Simulation summary

alpha-quartz silica [P3_221], sulfur hopping between interstitial positions, path: the lowest for long-range travel along one line, charge -2 by DFT-PBEsol (remark: a rival form or path lies close; not checked against measurements) => lowest eigenvalue of the saddle-point elastic dipole tensor relative to the orientation-averaged ground state (positive for lattice expansion) -4.2 eV, second-largest eigenvalue of the migration dipole tensor P_sad − ⟨P_gs⟩, ground state averaged over its orientations, positive sign for dilation 0.8 eV, ΔP_max, largest principal elastic dipole of the transition state after subtracting the orientation-averaged ground-state dipole (positive for dilatation of the crystal) 2.2 eV
bare W(110), (cyclopentadienyl)tris(dimethylamido)hafnium adsorbed on a full inhibitor layer of trichloro(propyl)silane (bound by Si(nPr)Cl3 → SiC3H7* + 3 Cl*; 1.3 per nm²), 1.48 nm² cell by r²SCAN+rVV10 (remark: not checked against measurements; the inhibitors move aside, over an unknown barrier) => molecular adsorption energy, E(surface + molecule) − E(surface) − E(molecule) -1.01 eV
one Na atom on a free-standing 1H-WSe2 sheet with a WSe3 vacancy complex cut from the top side, three Se neighbours of the missing W being absent by HSE06+rVV10 on r²SCAN+rVV10 geometries (remark: not checked against measurements; leaving the opening costs more) => energy barrier for penetration through the sheet from above, measured from the landing site 1.14 eV, penetration barrier from below, relative to the landing site 1.05 eV
otherwise clean Si(001)-(2×1) with rebonded SB step edges, reaction Cl* + H* → HCl(g) (recombinative desorption) at two neighbouring rebonded atoms at a step's foot (Ge-Cl and Ge-H), 4.73 nm² cell by r²SCAN+rVV10 (remark: this method missed its lab check on barriers; a structure isn't fully relaxed; no saddle was found; the steps were kept buckled, though a level form with spins is lower in some methods) => activation energy 2.13 eV
a-InZnO (In:Zn = 1:2), Zn atom (bonded to 3 O; to 4 O without the defect; 1.90 Å from the defect) at an O vacancy (charge 0; the missing O was bonded to 2 In and 2 Zn; nearest metals In at 1.5 Å, Zn at 1.9 Å, In at 2.6 Å, Zn at 3.0 Å and Zn at 3.0 Å) by HSE06 on r²SCAN geometries (remark: such values missed their lab check; a learned potential made the glass) => zinc-67 quadrupolar coupling C_Q -21.8 MHz
fcc Au symmetric tilt Σ5 (310)/[001] GB with Sn solute, one solute atom per 0.54 nm² by DFT-r2SCAN (remark: only its sign was checked against measurements) => change in ideal work of separation per segregant atom, Rice-Wang thermodynamic model, segregant at its most favourable site on either fracture surface (negative if embrittling) -0.52 eV, change in ideal work of separation per area, solute in its most stable free-surface site on either side -0.15 J/m²
wurtzite gallium nitride [P6_3mc], interstitial fluorine atom neighboring aluminum incorporated on the gallium sublattice (F_i–Al_Ga), charge +1, atom: Al with 1 F at 1.79 Å and 3 N at 1.85 to 1.87 Å, part of the defect by HSE06 ΔSCF on r²SCAN geometries (remark: such values missed their lab check, which had only other elements) => Al 2p core-level shift with respect to Al_Ga in the 0 charge state 1.05 eV
gas-phase reaction Rh(EtCp)(CO)2 + NH3 → Rh(NH2)(CO)2 + EtCpH by transition-state theory on PBE0-D3(BJ) (remark: not checked against measurements; the saddle lies below the separated products; the barrier from the reactants' complex may be much higher) => log10(k_obs/s⁻¹) under pseudo-first-order conditions, 100 Pa co-reactant, 200 °C -11.2, log10(k_obs/s⁻¹) under pseudo-first-order conditions, 100 Pa co-reactant, 300 °C -8.7, log10(k_obs/s⁻¹) under pseudo-first-order conditions, 100 Pa co-reactant, 400 °C -7.0
the reaction CH2C* → CHC* + H* on Si-terminated tetragonal MoSi2(112) by rev-vdW-DF2 (remark: not checked against measurements; the surface itself rearranges) => reaction energy relative to isolated adsorbed species, without coadsorbate interactions -0.09 eV
Ti(HN(CH3)2)(N(CH3)2)(NH2) adsorbed on N/Ti-terminated TiN(100) by rev-vdW-DF2 => shortest Ti-N distance (adsorbate Ti, surface N) 1.92 angstrom, nearest-neighbour distance from adsorbate Ti to surface Ti 2.77 angstrom, shortest N-Ti distance (adsorbate N, surface Ti) 2.23 angstrom, max. Ti-N bond length (adsorbate) 2.29 angstrom, max. C-N bond length (adsorbate) 1.48 angstrom
second transition state in the aqueous cleavage of the B-O bond of B(OH)F-OSi(OH)3 (a cluster model of borosilicate glass) by H3PO4, 3 further explicit waters, etchant at 1 mol/L, associative path; at this point: 2 H transfers by B3LYP-D4/C-PCM => distance between the central B and the leaving O 1.500 angstrom, magnitude of the unstable-mode frequency 224 cm⁻¹
interstitial O at the coincidence interface of tetragonal MoSi2(110) with N-terminated wurtzite AlN(000-1), most stable site, one solute atom per 0.71 nm², matched at 4:9 surface cells, rotated by 0.1°, AlN strained by -2.8% and -3.1% by DFT-r2SCAN (remark: an idealized interface, with no sites tried inside the AlN) => shortest O–Si interatomic distance involving the solute 1.63 angstrom, atoms-in-molecules (AIM) charge of the O solute atom -1.71 e, Voronoi polyhedral volume of the O solute atom 13.5 Å³
corundum-type gallium oxide, tin incorporated on the gallium sublattice (Sn_Ga), charge +1, no free-carrier scattering, 1e20 defects/cm³, averaged over directions by PBEsol (partly with r²SCAN force constants) + T-matrix and Boltzmann transport (remark: the same calculation in r2SCAN missed its lab check on dopants that give free carriers; the defect's scattering is probably a little low) => κ_L (300 K, defect IFC perturbation only) 14.9 W m-1 K-1
scandium trialuminide (Al3Sc) [Pm-3m], vacancy-assisted iridium migration, on Al's site, paired with a vacancy of Al by DFT-r2SCAN (remark: not checked against measurements) => solute–vacancy binding energy (positive = attractive) -0.08 eV
ionizing electron–GaH(OH)2 collision producing GaH(OH) + OH⁺ + 2e in the gas phase by CCSD(T)//ωB97X-D3(BJ) (remark: not checked against measurements) => reaction threshold energy from thermochemistry at 0 K 17.49 eV
polar o-phase ZrO2 (Pca2_1) doped with Y on 6.25% of cation sites, with 1.56% of the O sites vacant for charge compensation and a further 3.12% vacant uncompensated, stress-free, one quasi-random Zr30Y2O61 cell, uniform polarization reversal with oxygen crossing the cation planes, through Pbcm by r²SCAN+rVV10 => anion switching displacement relative to the cations (mean) 0.745 angstrom, average effective charge carried by an anion during switching -2.00 e
BN [F-43m], interstitial B, charge 0, spin 1/2, about C2v symmetry, nucleus: N with 3 B at 1.28 to 1.43 Å, with the most spin by DFT-HSE06 => ¹⁴N A-tensor eigenvalue of smallest magnitude -8.40 MHz, principal component of A(¹⁴N) with the second-largest magnitude -9.03 MHz, principal ¹⁴N hyperfine coupling constant of largest magnitude 77.3 MHz, core-polarization contribution to the ¹⁴N isotropic hyperfine coupling constant -28.9 MHz
amorphous HfO2 surface bearing 6.7 OH groups per nm², reaction O-[C4H12NSi]* + HfCpCl3 → O-Hf(C5H5)Cl2* + [C4H12NSi]Cl (HfCpCl3 = trichloro(cyclopentadienyl)hafnium) at a full inhibitor layer of bis(dimethylamino)dimethylsilane (bound by SiMe2(NMe2)2 + H* → SiC4H12N* + C2H7N; 1.7 per nm²), 1.19 nm² cell by r²SCAN+rVV10 (remark: an unconfirmed saddle; one patch of a glass that a learned potential made) => transition-state Si–Cl distance (reacting atoms) 2.31 angstrom, transition-state Hf–O distance (reacting atoms) 2.02 angstrom, transition-state Si–O distance (reacting atoms) 2.21 angstrom, transition-state Hf–Cl distance (reacting atoms) 2.59 angstrom
c-silicon, substitutional platinum atom neighboring a substitutional arsenic atom (Pt_Si–As_Si), charge -1, spin 1, about C3v symmetry, nucleus: Si with 4 Si at 2.36 to 2.37 Å, 3.8 Å from the atom with the most spin, mean of 6 alike by r²SCAN on HSE06 geometries (remark: the ground state is unsure; sensitive to the k-mesh; rough, as it's sensitive to the k-mesh; the isotropic part lacks core polarization) => ²⁹Si isotropic hf coupling (A_xx + A_yy + A_zz)/3 -20.3 MHz, axial component b of the ²⁹Si hyperfine tensor (A∥ = a + 2b) -1.73 MHz
zirconium nitride (ZrN) [Fm-3m], nickel hopping between interstitial positions by RPBE on r²SCAN geometries (remark: not checked against measurements) => migration barrier in all three dimensions 0.42 eV, formation energy of the highest transition state for Ni migration, referenced to bulk Ni 6.13 eV
N-bonded H_i⁺ at the (10-10) 180° domain wall in w-GaN, the zigzag inversion boundary IDB*, charge +1, one defect per 99 Å² of wall by r²SCAN+rVV10 => distance from H to its nearest bonded neighbour at the lowest-energy domain-wall site 1.02 angstrom, H Bader charge at the energetically favored wall site 0.30 e, minimum bond length at H in the domain where the defect is lowest in energy 1.01 angstrom, Bader charge of H in its preferred domain 0.25 e
the gas-phase dissociative electron attachment e⁻ + AsMe2(SMe) → AsMe(SMe) + CH3⁻ by CCSD(T)//ωB97X-D3(BJ) (remark: not checked against measurements) => reaction threshold energy from thermochemistry at 0 K 2.52 eV
(31-41) twin boundary in hcp osmium by DFT-r2SCAN => largest interstitial void radius, measured to the nearest nucleus 2.08 angstrom
Ti3AlC(001)/a-HfO2/Ti3AlC(001) stack, mean line of the regular O atoms 3 to 5.5 Å from the metal in the amorphous HfO2 in a stack by PBEsol on r²SCAN geometries (remark: one small model of the interface) => σ of the initial-state O 1s core-level shifts over atoms 0.31 eV
free-standing ZrO2 slab (parent phase: monoclinic P21/c, orientation: (-111), cation layers: 6), bare, doped with 1 Ti for Zr per 44 Å² cell, dopants in the second cation layer by PBEsol on r²SCAN+rVV10 geometries (remark: not checked against measurements) => E_sol vs. TiO2 (rutile, consumed) and ZrO2 (monoclinic, released) 0.358 eV per Ti, doping-induced change in the vacuum level difference (dopant-side surface minus opposite surface) 0.03 eV
rutile TiO2 with 2 Ga for Ti and 1 O vacancy in 8 formula units, lowest arrangement found, (110) film clamped to the lattice of MoO2, space group P1 by DFT-PBEsol (remark: not checked against measurements; for one orientation of the dopants) => strain-induced energy change ΔE from the zero-stress state 173.6 meV per formula unit, mean in-plane stress σ_∥ (tension positive) -6.1 GPa, in-plane strain ε_a imposed through the basal lattice constant (tensile > 0) 5.48 %, c-parameter misfit strain imposed on the film plane (+ tensile, − compressive) -6.56 %
4H-silicon carbide, interstitial hydrogen atom neighboring phosphorus incorporated on the carbon sublattice (H_i–P_C), 4H polytype, charge +1, spin 1/2, on the hexagonal site of C, about Cs symmetry, nucleus: C with 4 Si at 1.86 to 1.90 Å, 4.8 Å from the atom with the most spin by DFT-HSE06 (remark: this charge is never the stable one) => A_iso(¹³C) 13.6 MHz, b(¹³C) (where A∥ = a + 2b) 2.67 MHz, integrated spin magnetization in the atom's Voronoi volume 0.026 electrons, atomic s spin population ρ_s (PAW sphere) 0.002 electrons, atomic p spin population ρ_p (PAW sphere) 0.013 electrons
cobalt–rhodium neutral-atom pair in isolation, lowest electronic state found, classical scattering by the repulsive part of the potential, by centre-of-mass energy by scalar-relativistic CCSD(T) (remark: not checked against measurements; a point of its curve is missing; less sure, as one determinant describes the pair poorly) => momentum transfer cross-section σ_mt at a collision energy of 100 eV 3.74 Å², momentum transfer cross-section σ_mt at a collision energy of 300 eV 2.41 Å², momentum transfer cross-section σ_mt at a collision energy of 1000 eV 1.37 Å², momentum transfer cross-section σ_mt at a collision energy of 3000 eV 0.749 Å²
β-Ga2O3(001) capped with amorphous SiO2, Ga atom (bonded to 4 O at 1.81 to 1.85 Å; 4.5 Å into the β-Ga2O3 from the interface) in a stack by PBEsol ΔSCF on HSE06 geometries (remark: atoms' shifts narrowly missed their lab check; one small model of the interface) => Ga 2p photoemission peak shift on the binding-energy scale, measured from the mean position inside the β-Ga2O3 -0.22 eV, initial-state part of the Ga 2p shift (relative to the mean line inside the β-Ga2O3) -0.24 eV, final-state (screening) part of the Ga 2p shift (relative to the mean line inside the β-Ga2O3) 0.02 eV
a-GaZnO (Ga:Zn = 1:1), O atom (bonded to 2 Ga and 1 Zn at 1.83 to 1.93 Å), defect-free, quenched sample 1 by r²SCAN with semicore states (remark: such values missed their lab check; a learned potential made the glass) => nuclear quadrupole coupling constant C_Q of ¹⁷O 5.18 MHz
reaction GeH2(SiH3)(g) → GeH(SiH3)(g) + H(g) by CCSD(T)//ωB97X-D3(BJ) (remark: not checked against measurements) => bond dissociation energy at 0 K 2.57 eV
Zn/Zr co-substituted wurtzite AlN with cation-site fractions of 12.5% Zn and 12.5% Zr, stress-free, one quasi-random Al36Zn6Zr6N48 cell by DFT (LDA) (remark: the same calculation in r2SCAN+rVV10 missed its lab check) => k_t² 14.4 %